tetragonal MoSi2 (101)/orthorhombic IrGe (001) interface by r²SCAN+rVV10 -> work of separation per unit area 3.25 J m-2, minimum interfacial distance 2.32 angstrom, work function difference (film minus the substrate) 0.309 eV
Pd (001) on a thortveitite-type Sc2Si2O7 (111) substrate by r²SCAN+rVV10 (remark: this method failed a lab check: a work of adhesion's change between two substrates) -> interface separation energy 0.970 J m-2, adhesion work (no more than twice the surface energy of the metal) 0.965 J m-2, Young–Dupré contact angle 123 °
δ-NbN (100)/hcp Er (10-11) interface, lattice match 4 by r²SCAN+rVV10 -> work of separation per unit area 2.98 J m-2, minimum interfacial distance 2.19 angstrom, work function difference (film minus the substrate) -0.0749 eV
cubic Hg3S2Cl2 (100)/cubic SrTiO3 (100) interface by r²SCAN+rVV10 -> work of separation per unit area 0.850 J m-2, minimum interfacial distance 2.08 angstrom, interface dipole 2.88 eV
cubic AlP (110)/orthorhombic CaCl2 (110) interface, lattice match 2 by r²SCAN+rVV10 -> work of separation per unit area 0.557 J m-2, minimum interfacial distance 2.26 angstrom, interface dipole 0.148 eV
Fm-3m Rh(111) on P-3m1 La2O3(0001) by r²SCAN+rVV10 (remark: this method failed a lab check: work of separation) -> work of separation per unit area 1.34 J m-2
tetragonal TaO2 (110)/tetragonal PdSe (100) interface by r²SCAN+rVV10 (remark: this method failed a lab check: work of separation) -> work of separation per unit area 1.29 J m-2
rhombohedral Bi (0001)/cubic ScPt3 (110) interface by r²SCAN+rVV10 -> work of separation per unit area 2.50 J m-2, minimum interfacial distance 2.78 angstrom, work function difference (film minus the substrate) -0.671 eV
Ca (001) on an anti-rutile-type Ti2N (101) substrate by r²SCAN+rVV10 -> interface separation energy 1.80 J m-2, adhesion work (no more than twice the surface energy of the metal) 1.10 J m-2, Young–Dupré contact angle 0 °, equilibrium interfacial distance d_0 2.11 angstrom
orthorhombic W2C (010)/β′-TaRu (101) interface, lattice match 2 by r²SCAN+rVV10 -> work of separation per unit area 5.00 J m-2, minimum interfacial distance 2.11 angstrom
cubic LiCl (100)/monoclinic BiVO4 (010) interface by r²SCAN+rVV10 -> work of separation per unit area 0.693 J m-2, minimum interfacial distance 2.02 angstrom, interface dipole -0.115 eV
body-centered tetragonal In (001)/α-MoB (001) interface by r²SCAN+rVV10 -> work of separation per unit area 1.95 J m-2, minimum interfacial distance 2.38 angstrom, work function difference (film minus the substrate) -0.586 eV
P21/c HfO2(10-1) on R-3m NaHF2(01-12) by r²SCAN+rVV10 -> work of separation per unit area 1.19 J m-2, minimum interfacial distance 2.22 angstrom, interface dipole 1.24 eV
orthorhombic RuAs2 (010)/tetragonal ZnCN2 (110) interface, lattice match 2 by r²SCAN+rVV10 -> work of separation per unit area 0.513 J m-2, minimum interfacial distance 2.01 angstrom, interface dipole -0.321 eV
Im-3m Na(100) on Pm-3m NdHg(100) by r²SCAN+rVV10 -> work of separation per unit area 1.14 J m-2, minimum interfacial distance 3.04 angstrom, work function difference (film minus the substrate) -1.54 eV
L12 Ni3Si (100)/fcc Cu (100) interface, lattice match 2 by r²SCAN+rVV10 -> work of separation per unit area 5.00 J m-2, minimum interfacial distance 2.48 angstrom, work function difference (film minus the substrate) 0.363 eV